Relaxed structures from a DFT study of these cases:
- an O vacancy with added 2 F near the interface of SiO2 on Si0.5Ge0.5(001) strained to Si
- an O vacancy near the interface of SiO2 on Si0.5Ge0.5(001) strained to Si

They can include metastable forms and reference structures, such as a clean host or a free molecule. Learned potentials proposed many of the starting structures, and made any amorphous part.

A periodic cell (F2Ge44H6O68Si89), relaxed in HSE06:
209
Lattice="10.8886 0 0 0 10.8886 0 0.5626 0.159 30.5215" pbc="T T T"
O 2.855 8.159 0.16
O 8.359 2.675 0.276
Si 4.388 4.156 0.634
Si 1.687 7.082 0.604
Si 1.309 1.232 0.715
Si 3.92 9.322 0.65
Si 7.267 1.546 0.777
Si 7.494 7.357 0.78
Si 9.133 9.113 0.757
Si 9.43 3.787 0.857
Si 2.798 5.404 1.884
Si 8.295 5.5 2.012
Ge 0.126 8.232 1.974
Ge 5.611 8.234 1.96
Si 2.788 10.872 2.022
Ge 5.699 2.8 2.058
Si 8.266 10.825 2.128
Ge 0.097 2.634 2.181
Ge 4.193 6.774 3.323
Ge 4.195 1.392 3.369
Si 1.524 4.089 3.402
Ge 9.694 6.798 3.438
Si 1.471 9.553 3.445
Si 7 4.166 3.48
Si 6.867 9.562 3.497
Ge 9.606 1.273 3.569
Si 2.873 2.774 4.8
Ge 5.541 5.441 4.844
Si 2.86 8.185 4.754
Si 8.291 8.2 4.803
Si 8.304 2.776 4.859
Ge 0.156 5.403 4.854
Ge 0.129 10.815 4.94
Ge 5.514 10.908 4.878
Ge 1.533 1.393 6.234
Si 4.177 4.093 6.247
Ge 1.547 6.829 6.218
Ge 6.958 6.834 6.232
Si 4.136 9.523 6.227
Ge 6.946 1.407 6.253
Si 9.645 4.079 6.261
Si 9.594 9.492 6.28
Si 2.847 5.436 7.638
Si 8.285 5.418 7.628
Ge 5.558 8.227 7.637
Si 2.825 10.867 7.638
Si 8.274 10.875 7.642
Ge 5.571 2.786 7.668
Ge 11.028 2.756 7.668
Ge 11.021 8.182 7.653
Ge 4.165 1.373 9.029
Si 1.528 4.103 9.049
Ge 9.626 6.781 9.041
Ge 9.612 1.36 9.064
Si 6.972 4.109 9.073
Ge 4.174 6.824 9.054
Si 1.494 9.547 9.057
Si 6.933 9.565 9.05
Si 2.869 2.779 10.441
Si 8.273 8.19 10.396
Si 8.289 2.756 10.482
Ge 5.569 5.436 10.462
Ge 11.013 5.395 10.456
Si 2.84 8.229 10.456
Ge 5.549 10.907 10.454
Ge 11.007 10.87 10.481
Ge 1.547 1.402 11.847
Ge 1.521 6.797 11.842
Si 9.567 9.511 11.809
Ge 6.894 1.418 11.904
Si 4.204 4.09 11.875
Si 9.653 4.064 11.884
Ge 6.954 6.84 11.855
Si 4.168 9.586 11.856
Si 8.264 5.391 13.222
Ge 10.934 8.147 13.184
Ge 5.563 8.267 13.238
Si 8.207 10.819 13.199
Ge 11.073 2.756 13.299
Si 2.898 5.441 13.254
Si 2.886 10.948 13.283
Ge 5.527 2.81 13.399
Ge 9.584 1.281 14.527
Si 1.458 9.528 14.461
Ge 9.539 6.779 14.631
Si 1.612 4.122 14.684
Ge 4.218 6.875 14.659
Si 6.893 9.57 14.714
Si 6.979 4.176 14.76
Ge 4.143 1.418 14.875
Si 10.951 10.729 15.821
Si 2.768 8.299 15.906
Si 8.319 2.665 15.991
Ge 10.987 5.417 15.96
Si 8.228 8.171 16.043
Ge 5.75 5.73 16.16
Si 3.011 3.029 16.308
Ge 5.62 10.934 16.253
O 1.055 0.866 16.622
Si 10.055 3.636 17.193
Si 1.559 6.779 17.179
Si 9.496 9.632 17.267
Si 3.981 9.609 17.392
Si 7.421 1.111 17.512
Si 4.598 4.251 17.496
F 2.734 5.733 17.489
Si 0.747 2.015 17.719
O 2.229 2.681 17.748
Ge 6.959 7.135 17.8
O 8.481 10.798 17.758
O 5.82 3.256 17.952
H 3.083 10.539 18.13
H 9.695 4.088 18.544
O 1.081 7.23 18.655
O 9.991 8.917 18.653
Si 5.357 8.527 18.898
O 7.376 1.741 19.036
F 4.192 4.737 18.969
O 11.124 1.265 19.052
Si 6.669 3.164 19.333
Si 10.639 7.669 19.447
O 7.699 4.404 19.516
O 9.624 6.404 19.519
Si 8.055 5.985 19.687
O 5.974 9.819 19.725
O 4.753 7.532 20.054
Si 10.905 1.273 20.647
O 5.76 3.116 20.645
O 11.096 8.164 20.91
O 9.339 1.216 21.076
O 4.667 0.793 21.195
O 0.667 2.637 21.171
O 7.738 6.353 21.245
Si 5.655 10.409 21.204
O 0.704 10.807 21.229
O 3.25 2.972 21.466
Si 4.717 2.357 21.609
Si 4.566 7.69 21.656
O 1.598 4.987 21.907
Si 10.948 9.461 21.861
O 7.039 10.893 21.857
O 3.045 7.291 22.014
O 4.923 9.227 22.043
Si 8.597 0.233 22.132
Si 1.794 3.368 22.051
O 9.358 9.696 22.078
O 5.535 6.72 22.5
Si 7.025 6.141 22.686
Si 2.325 6.097 22.828
O 5.272 2.547 23.117
O 6.993 4.577 23.118
O 0.774 9.191 23.272
O 8.757 0.867 23.598
O 1.557 2.832 23.552
O 3.462 5.269 23.624
O 1.325 6.721 23.924
O 7.734 6.97 23.882
Si 6.208 3.491 24.035
H 1.983 3.257 24.301
Si 0.664 8.095 24.449
O 10.025 7.788 24.786
O 7.204 2.545 24.878
Si 8.082 1.196 25.013
O 5.311 4.293 25.118
Si 3.922 5.102 25.148
Si 8.594 7.24 25.223
O 7.16 10.821 25.472
O 2.735 4.214 25.815
O 4.088 6.542 25.841
O 1.382 8.657 25.761
O 9.297 1.468 26.04
O 8.748 5.841 26.039
O 7.946 8.38 26.182
O 5.428 8.827 26.231
Si 6.866 9.559 26.448
H 2.852 10.611 26.41
O 0.769 2.678 26.671
Si 4.546 7.65 26.927
Si 2.15 9.439 26.944
Si 2.04 3.565 27.12
Si 10.16 2.243 27.152
O 9.385 3.631 27.5
Si 8.993 5.208 27.508
O 3.238 8.374 27.548
O 3.146 2.636 27.838
O 5.324 4.166 27.925
O 5.415 6.845 28.041
O 6.896 10.167 27.955
O 1.624 4.765 28.104
O 1.085 9.942 28.057
O 10.206 6.047 28.209
O 5.393 1.469 28.277
O 7.624 5.378 28.342
O 10.354 1.182 28.368
Si 4.589 2.845 28.527
Si 6.04 5.462 28.608
Si 6.156 0.243 29.022
Si 0.593 5.534 29.073
Si 11.022 10.764 29.074
O 9.913 9.757 29.703
O 1.425 6.713 29.799
H 7.756 7.28 29.874
O 5.088 10.24 29.852
O 7.245 0.922 29.993
O 4.419 3.165 30.105
O 10.902 4.486 30.142
O 5.77 5.391 30.21
H 2.475 2.286 30.255
O 0.961 0.339 30.375
